When a Ga atom (with a share of the trapped electrons; neighbours O at 1.91, 1.92, 1.99 and 2.01 Å; nearest metal Ga at 2.80 Å; 1.83 Å from the defect) at an O vacancy holding one H (charge -1; as H on metal; the missing O was bonded to 4 Ga; nearest metals Ga at 1.4 Å, Ga at 1.8 Å, Ga at 2.3 Å, Ga at 2.5 Å and Ga at 3.3 Å) in amorphous InGaO_x (In/Ga = 1/5) is calculated with r2SCAN (remark: not checked against measurements; a learned potential made the glass; it may ionize in a larger cell; metals trap two of the electrons, and in HSE06 such forms are almost never as stable as charge +1; without the cell's charged background, about 0.2 eV higher per unit of positive charge; with the core hole its sign may differ), the Ga 1s BE shift (initial state only) vs. mean Ga BE of the defect-free film is -0.24 eV and the Ga 1s BE shift (initial state only, same atom, defective minus pristine) is 0.07 eV. We ran r2SCAN on a V_N–2H complex near the Si$_3$N$_4$/Si(001) interface (0.3 Å into the amorphous Si3N4 from interface 1) (remark: one site in one model; this method missed its lab check) and found that its N-H bond distance, charge state +1 is 1.012 angstrom, its harmonic wavenumber of the N-H stretching vibration for charge state +1 is 3473 cm⁻¹, its anharmonic N-H stretch wavenumber, charge state +1 is 3300 cm⁻¹, its harmonic N–D stretching frequency, charge state +1 is 2538 cm⁻¹ and its anharmonic N-D stretch wavenumber at charge state +1 is 2445 cm⁻¹. When a C atom (bonded to 2 H and C, and to 3 W of the surface; one of 2 alike) of intact adsorbed (2,4-dimethylpentadienyl)(ethylcyclopentadienyl)ruthenium on pristine W(110) (coverage 0.88 per nm²) is calculated with r²SCAN ΔSCF on r²SCAN+rVV10 geometries (remark: not checked against measurements; partly dissociated, with a bond stretched by over 18%), the core-level C 1s binding-energy shift (relative to C bonded to 2 H, C and Ru in gaseous Ru(EtCp)(dmpd), after adding the adsorbate-free surface's work function) is 0.36 eV, the initial-state part of the C 1s shift (relative to C bonded to 2 H, C and Ru in gaseous Ru(EtCp)(dmpd), after adding the adsorbate-free surface's work function) is 2.71 eV and the final-state (screening) part of the C 1s shift (relative to C bonded to 2 H, C and Ru in gaseous Ru(EtCp)(dmpd), after adding the adsorbate-free surface's work function) is -2.35 eV. We ran optB88-vdW//rev-vdW-DF2 on the reaction Ni(CH2CHCH2)Cp(g) + SiCl4(g) + 3 H2(g) → NiSi(s) + CpH(g) + CH3CHCH2(g) + 4 HCl(g) (remark: this method missed its lab check, putting depositions too far uphill) and found that its ZPE-uncorrected reaction energy (electronic energies only) is 1.20 eV, its Gibbs free energy of reaction at 200 °C and 1 bar partial pressure of each gas is 0.37 eV, its Gibbs free energy of reaction at 300 °C and 1 bar partial pressure of each gas is 0.17 eV and its Gibbs free energy of reaction at 400 °C and 1 bar partial pressure of each gas is -0.03 eV. We ran DD-RSH-CAM on the point defect Mn$_\text{Al}$ in ordered Ga$_{0.875}$Al$_{0.125}$As (space group F$\bar{4}$3m) (an ordered alloy) (remark: spin-orbit coupling matters here, and is left out; may be too deep; less sure for a partly filled d or f shell; this method missed its lab check) and found that its (0/−1) charge transition level above the VBM is 0.27 eV and its (0/−1) charge transition level below the CBM is 1.44 eV. We ran HSE06 on r²SCAN geometries on an O atom (bonded to 2 In and 2 Zn; 3.74 Å from the defect) at interstitial H (charge -1; as H on metal; nearest metals Zn at 1.6 Å, Zn at 1.7 Å, Zn at 2.0 Å, Zn at 2.6 Å and Zn at 3.4 Å) in amorphous In-Zn oxide (In:Zn = 1:3) (remark: such values missed their lab check; a learned potential made the glass; usually not the lowest form at this charge) and found that its ¹⁷O quadrupolar coupling constant C_Q is 2.10 MHz. When V_O + H near the interface of m-HfO$_2$(001) on amorphous SiO$_2$ (2.0 Å into the amorphous SiO2 from interface 1) is calculated with r2SCAN (remark: one site in one model; one charge is only metastable; the passivant doesn't stay bonded at the defect; includes a wider rearrangement of the stack; the same calculation in HSE06 missed its lab check), the ε(+2/+1) − E$_{VBM}$ (monoclinic HfO$_2$) is -0.26 eV. When the H$_\text{i}$-Al$_\text{Zn}$ complex in ZnTe (in its lowest form at each charge) is calculated with DD-r²SCAN (remark: the pair may not be bound; not checked against measurements), the trace of the relaxation volume tensor for q = +2, E$_F$ at the VBM is 27.3 Å³, the trace of the relaxation volume tensor for q = +2, E$_F$ at the CBM is 61.1 Å³, the min. slope of formation energy vs. (001) biaxial tensile strain across orientational variants of the defect, q = +2, E$_F$ = VBM is -88 meV/%, the maximum dE_f/dε over defect orientations for biaxial tensile strain in the (001) plane, q = +2, E$_F$ at the VBM is -75 meV/%, the lowest slope of formation energy vs. tensile strain among defect orientations, uniaxial stress along [110], charge +2, Fermi level at the valence band maximum is -53 meV/% and the max. dE_f/dε over orientations (uniaxial stress ∥ [110], tensile ε > 0, q = +2, E$_F$ = E$_{VBM}$) is -33 meV/%. When the point defect Fe$_\text{Zn}$ in ZnO (net spin 5 μB at charge +1 and 4 μB at charge 0) is calculated with HISS, the total mass-weighted distortion ΔQ (+1/0) is 1.41 amu^½ Å and the largest shift in atomic position between the relaxed +1 and 0 charge states is 0.13 angstrom. We ran PBEsol ΔSCF on r²SCAN+rVV10 geometries on a C atom (in C2H5Zn; bonded to 2 H, C and Zn) of the adsorbed product of the step O-H* + ZnEt2 → O-ZnEt* + C2H6 on hydroxyl-covered monoclinic HfO$_2$(001) with a bridging OH density of 7.6 × 10¹⁴ cm⁻² (coverage 0.95 per nm²) (remark: its lab check passed, but had no case like this; the product may have lower forms) and found that its C 1s core-level binding energy (CLBE, from the surface's pre-adsorption vacuum level, aligned to one measured peak) is 288.56 eV. We ran r2SCAN on an O atom (bonded to 1 Ga and 2 Zn; 3.88 Å from the defect) at interstitial H (charge +1; as a hydroxyl; nearest metals Zn at 2.5 Å, Ga at 2.5 Å, Ga at 2.5 Å, Ga at 2.6 Å and Zn at 2.8 Å) in amorphous Ga-Zn oxide (Ga:Zn = 1:1) (remark: not checked against measurements; a learned potential made the glass; includes a lasting rearrangement of the glass; without the cell's charged background, about 0.2 eV higher per unit of positive charge; with the core hole its sign may differ) and found that its O 1s BE shift (initial state only) vs. mean O BE of the defect-free film is -0.53 eV and its O 1s BE shift (initial state only, same atom, defective minus pristine) is -0.04 eV. When the wet-etch reaction in which aqueous HF$_2$⁻ breaks the Ge-Ge bond of germanium modeled as a Ge(GeH$_3$)(OH)F-GeH$_3$ cluster (3 further explicit waters, etchant at 1 mol/L, associative path) is calculated with r²SCAN-D4/SMD//B3LYP-D4 (remark: this method missed its lab check), the Gibbs free energy of association of the separated reactants into the reactant complex at 25 °C is 12.4 kJ mol⁻¹, the free energy of intermediate 1 (adduct) at 25 °C with respect to the separated reactants is 12.1 kJ mol⁻¹, the ΔG of the second intermediate vs. separated reactants (bond broken, new group bound to the center, 25 °C) is 106.3 kJ mol⁻¹, the ΔG(separated reactants → H-transfer TS3) at 25 °C is 107.7 kJ mol⁻¹ and the ΔG of the product complex vs. separated reactants (25 °C) is -7.3 kJ mol⁻¹. When diffusion of the Cu vacancy along the coincidence interface of Al-terminated θ-CuAl2(001) with two sheets of graphene (matched at 3:20 surface cells, rotated by 15°, graphene strained by 3.5% and -0.4%) is calculated with rev-vdW-DF2 (remark: the same calculation in r2SCAN missed its lab check; an idealized interface), the E$_m$ along [010] is 0.60 eV, the E$_m$ along [$\bar{1}$00] is 0.60 eV, the excess migration barrier over bulk for the easiest direction is -0.09 eV and the migration barrier in the easiest direction minus the bulk's, plus the segregation energy is 0.04 eV. We ran rev-vdW-DF2 on the band of the Ga-O stretch of O bonded to Ga, Hf, In and Zn (mixed with the Zn-O stretch of O bonded to Ga, Hf, In and Zn; one mode per cell) at the reacting site after the step O-HfCl3* + H2O → O-HfCl2(OH)* + HCl (earlier: HfCl4 binds at O-H and loses Cl as HCl) on amorphous InGaZnO$_4$ surface with 6.9 OH groups per nm² (1.2 nm² cell) (remark: not checked against measurements; one small patch, and a learned potential made the glass; other bonds also changed, which the equation doesn't show; the product may have lower forms) and found that its I$_{IR}$ per cell (E ⊥ surface) is 1.0 km/mol. We ran r2SCAN on the P vacancy at the P core of the 90° Shockley partial in InP (space group F-43m) (Burgers vector 1/6⟨112⟩, line along ⟨110⟩, glide plane (111), core structure: glide set, with the double-period reconstruction, one defect per 16.7 Å of line) (remark: this method missed its lab check in Si; includes the potential of a charged line, which depends on the cell; a neighbour fills the vacancy at the core or in the bulk) and found that its E$_b$ to the dislocation (E$_b$ > 0 attractive), E$_F$ − E$_{VBM}$ = 0.49 eV is 1.55 eV and its E$_b$ to the dislocation (E$_b$ > 0 attractive), E$_F$ − E$_{VBM}$ = 1.03 eV is 2.15 eV. We ran rev-vdW-DF2 on MoO2F2 adsorbed on Mo(110) precovered with 10.7 F per nm² (1.12 nm² cell) (remark: the layer rearranges into a higher form than its reference, and a lower one may exist; the layer has a lower arrangement that the search missed) and found that its q$_{ads}$ (Bader) is -1.71 e, its ΔWF on adsorption is 0.70 eV and its highest harmonic vibrational frequency of the adsorbate is 648 cm⁻¹.